DFT results

r²SCAN run on Rh3IrGe4 (Pm) finished: absorptive part of the interband relative permittivity at 3 eV = 14, absorptive part of the interband relative permittivity at 5 eV = 12